Calculated properties

a near-interface oxygen vacancy in the Al$_2$O$_3$/In-terminated InP(001) stack (5.8 Å into the amorphous Al2O3 from interface 1, the upper cation-terminated (001) face of InP against Al2O3, at a site bonded to 3 Al, Fermi level at the VBM of InP, against O2 molecules) was studied in HISS (remark: one site in one model; not checked against measurements), where its E$_f$ (q = +1) equals 4.85 eV and its E$_f$ (q = 0) equals 6.97 eV.

Within rev-vdW-DF2, SiH$_3$SiH$_2$(ads) on Mo$_3$Si(110) with Si termination and a precoverage of 14.8 Si/nm² (1.35 nm² surface supercell) (remark: this method missed its lab check on clean surfaces; the layer has a lower arrangement that the search missed) is found to have a formation energy relative to SiH$_4$(g) and H$_2$(g) of -0.68 eV.

Within DD-PBE0, O at an interstitial site in amorphous InGaZnO$_4$ formed by cooling at 3 K/ps (at a site where it rests at charge 0 as a peroxide ion, with O bonded to In at 2.19 Å, In at 2.22 Å, Zn at 2.26 Å, and O bonded to Ga at 2.10 Å, Zn at 2.11 Å, Fermi level at the conduction band minimum, against ½O2) (remark: a learned potential made the glass; not checked against measurements, and a related check on crystals missed; one site in one model) is found to have an E$_f$ (q = -2) of -2.24 eV.

interstitial H near the interface of pseudomorphic In0.5Ga0.5P on GaAs(001) (4.2 Å into the GaAs from interface 1, bonded to 1 As + 1 Ga at charge +1, bonded to 1 Ga at charge -1, Fermi level at the VBM of GaAs, against H2 molecules) was studied in HISS (remark: one site in one model; its depth differs with its charge; not checked against measurements), where its E$_f$ (q = -1) equals 2.70 eV.

Within rev-vdW-DF2, Al(CH$_3$) adsorbed on Al/Rh-terminated RhAl(110) precovered with 6.9 Al(CH$_3$) per nm² (1.01 nm² surface supercell) (remark: this method missed its lab check on clean surfaces) is found to have a formation energy, ΔE$_{form}$, using solid Al, CH$_4$ gas and H$_2$ gas as references of 0.03 eV and a shift in adsorption energy vs. the clean surface (positive if weaker) of 0.99 eV.

interstitial H near the interface of amorphous SiO2 on monolayer MoS2 (0.4 Å into the monolayer MoS2 from interface 1, bonded to 1 O at charge +1, bonded to 1 S at charge -1, Fermi level at the VBM of monolayer MoS2, against H2 molecules) was studied in r2SCAN+rVV10 (remark: one site in one model; its depth differs with its charge; not checked against measurements), where its E$_f$ (q = +1) equals 0.27 eV.

In_Si near the a-SiO$_2$/a-InGaZnO$_4$ interface (model 2) (1.6 Å into the amorphous SiO2 from interface 1, at a site bonded to 4 O, Fermi level at the VBM of amorphous InGaZnO4, against tetragonal In and Si) was studied in r2SCAN meta-GGA (remark: one site in one model; not checked against measurements), where its E$_f$ (q = -1) equals 7.04 eV.

Within RPBE//rev-vdW-DF2, COOH adsorbed on Ir(111) precovered with 2.9 CH2CHCH2 per nm² (1.03 nm² cell) (remark: the same calculation in rev-vdW-DF2 missed its lab check on clean surfaces) is found to have a formation energy referenced to gas-phase H$_2$O, CH$_4$ and H$_2$ of 2.37 eV and a shift in adsorption energy vs. the clean surface (positive if weaker) of 0.47 eV.

Within optB88-vdW//rev-vdW-DF2, RhCp adsorbed on Si-terminated MnP-type RhSi(011) (axes b < a < c) precovered with 15.2 Si per nm² (1.58 nm² surface supercell) (remark: the same calculation in rev-vdW-DF2 missed its lab check on clean surfaces) is found to have a formation energy, ΔE$_{form}$, using solid Rh, CH$_4$ gas and H$_2$ gas as references of 4.30 eV and a shift in adsorption energy vs. the clean surface (positive if weaker) of -0.15 eV.

Within r2SCAN meta-GGA, H_i near the a-La$_2$O$_3$/a-HfO$_2$ interface (2.6 Å deep in amorphous HfO$_2$ measured from interface 1, site bonded to 1 O for charge +1 and to 1 Hf + 2 La for charge -1, Fermi level at the VBM of amorphous La$_2$O$_3$, H$_2$ molecules as reservoir) (remark: one site in one model; its depth differs with its charge; not checked against measurements) is found to have an E$_f$ (q = -1) of 2.51 eV.

Within HSE06 hybrid DFT, interstitial hydrogen near the interface between GeO$_2$ and Ge(110) (0.9 Å into the amorphous GeO2 from interface 2, bonded to 1 O at charge +1, bonded to 1 O at charge -1, Fermi level at the VBM of Ge, against H2 molecules) (remark: one site in one model; the H stays a proton, with its electrons on the stack's own atoms; not checked against measurements) is found to have an E$_f$ (q = 0) of 0.60 eV.

Within r2SCAN+rVV10//rev-vdW-DF2, CH adsorbed on Si-terminated NiSi2(111) precovered with 15.6 Si per nm² (1.15 nm² cell) (remark: the same calculation in rev-vdW-DF2 missed its lab check on clean surfaces; the surface itself rearranges; an adsorbed state may be short-lived) is found to have a formation energy relative to CH$_4$(g) and H$_2$(g) of 2.18 eV and a shift in adsorption energy vs. the clean surface (positive if weaker) of 0.06 eV.

Ru(CO)* on O-precovered Ru(10$\bar{1}$5), 11.8 O nm⁻² (1.35 nm² surface supercell) was studied in optB88-vdW//rev-vdW-DF2 (remark: the same calculation in rev-vdW-DF2 missed its lab check on clean surfaces; the layer rearranges into a higher form than its reference, and a lower one may exist; the search may have missed a lower arrangement of the layer), where its reaction energy to form it from solid ruthenium and gaseous CH$_4$, H$_2$O and H$_2$ equals 1.36 eV and its shift in adsorption energy vs. the clean surface (positive if weaker) equals 0.36 eV.

the O$_2$ interstitial in amorphous In-Ga oxide with a cation ratio of In:Ga = 1:5 (adjacent to a void, where the 0 charge state is a spin-triplet O$_2$ molecule with one O coordinated to In at 2.55 Å and the other to no cation, E$_F$ at the conduction band edge, with respect to gaseous O$_2$) was studied in HISS (remark: a learned potential made the glass; not checked against measurements, and a related check on crystals missed; without dispersion; one site in one model), where its E$_f$ (q = -1) equals -0.21 eV and its E$_f$ (q = -2) equals -1.44 eV.

CHCHCCHCCH adsorbed on Rh(100) was studied in r2SCAN+rVV10//rev-vdW-DF2 (remark: the same calculation in rev-vdW-DF2 missed its lab check), where its formation energy relative to CH$_4$(g) and H$_2$(g) equals 5.48 eV.

Within optB88-vdW//rev-vdW-DF2, Hf(HN(CH3)2)(N(CH3)2)2N adsorbed on Hf/N-terminated HfN(100) (remark: the same calculation in rev-vdW-DF2 missed its lab check) is found to have a reaction energy to form it from solid hafnium and gaseous CH$_4$, NH$_3$ and H$_2$ of -0.15 eV.

Within optB88-vdW//rev-vdW-DF2, atomic H adsorbed on Al/Sc-terminated Al3Sc(111) precovered with 2.5 (MeCp) per nm² (2.03 nm² surface supercell) (remark: the same calculation in rev-vdW-DF2 missed its lab check on clean surfaces; the surface itself rearranges; may include a further rebuilding of the surface) is found to have an E$_{form}$ (ref. H$_2$(g)) of -0.35 eV.

Within optB88-vdW//rev-vdW-DF2, CoCl adsorbed on Si-terminated CoSi2(111) precovered with 5.4 Co per nm² (1.12 nm² cell) (remark: the same calculation in rev-vdW-DF2 missed its lab check on clean surfaces) is found to have a formation energy, ΔE$_{form}$, using solid Co, HCl gas and H$_2$ gas as references of -1.19 eV and a shift in adsorption energy vs. the clean surface (positive if weaker) of -0.01 eV.

Ni(tmeda)Cl adsorbed on Ni/Si-terminated NiSi(010) (axes b < a < c) (tmeda: tetramethylethylenediamine) was studied in optB88-vdW//rev-vdW-DF2 (remark: the same calculation in rev-vdW-DF2 missed its lab check), where its formation energy relative to Ni(s), CH$_4$(g), NH$_3$(g), HCl(g) and H$_2$(g) equals 2.51 eV.

a TaI adsorbate on Al-terminated Al$_3$Ta(110) bearing 9.3 C atoms nm⁻² (1.4 nm² surface supercell) was studied in r2SCAN+rVV10//rev-vdW-DF2 (remark: the same calculation in rev-vdW-DF2 missed its lab check on clean surfaces; the surface itself rearranges; the layer rearranges into a lower form than its reference; the layer has a lower arrangement that the search missed; the search may have missed a lower arrangement of the layer; may include a further rebuilding of the surface), where its formation energy, ΔE$_{form}$, using solid Ta, HI gas and H$_2$ gas as references equals -2.41 eV and its shift in adsorption energy vs. the clean surface (positive if weaker) equals -2.21 eV.

O_i near the a-HfO$_2$/a-InGaZnO$_4$ interface (3.2 Å into the amorphous HfO2 from interface 2, bonded to 1 Hf + 1 O at charge +2, bonded to 1 Ga + 2 In + 1 Zn at charge -2, Fermi level at the VBM of amorphous InGaZnO4, against O2 molecules) was studied in r2SCAN meta-GGA (remark: one site in one model; the defect moves or rebonds away from this site; its depth differs with its charge; not checked against measurements), where its E$_f$ (q = -1) equals 2.17 eV.

SiHCl$_2$ on the Si-terminated tetragonal WSi$_2$(112) surface at an initial O coverage of 14.5 atoms/nm² (1.24 nm² surface supercell) was studied in r2SCAN+rVV10//rev-vdW-DF2 (remark: the same calculation in rev-vdW-DF2 missed its lab check on clean surfaces; the surface itself rearranges; the layer rearranges into a higher form than its reference, and a lower one may exist; an adsorbed state may be short-lived; the layer has a lower arrangement that the search missed; may include a further rebuilding of the surface), where its formation energy referenced to gas-phase HCl, SiH$_4$ and H$_2$ equals -0.96 eV and its shift in adsorption energy vs. the clean surface (positive if weaker) equals 1.83 eV.

an interstitial C atom close to the interface between SiO$_2$ and 4H-SiC(1$\bar{1}$00) (0.6 Å into the amorphous SiO2 from interface 2, bonded to 1 O + 1 Si at charge +2, bonded to 3 Si at charge -2, Fermi level at the VBM of 4H-SiC, against graphite) was studied in HSE06 hybrid DFT (remark: one site in one model; includes a wider rearrangement of the stack; its rebonding leaves an atom further out short of a bond; the defect moves or rebonds away from this site; not checked against measurements), where its E$_f$ (q = -2) equals 10.83 eV.

a Ga vacancy near the interface between HfO$_2$ and GaN(0001) (4.2 Å into the GaN from interface 2, the N face, (000-1), of GaN against HfO2, at a site bonded to 4 N, Fermi level at the VBM of GaN, against α-Ga) was studied in HSE06 hybrid DFT (remark: one site in one model; the defect moves or rebonds away from this site; a hybrid's energy for a metal is a doubtful reference; not checked against measurements), where its E$_f$ (q = +2) equals 5.34 eV and its E$_f$ (q = +1) equals 6.82 eV.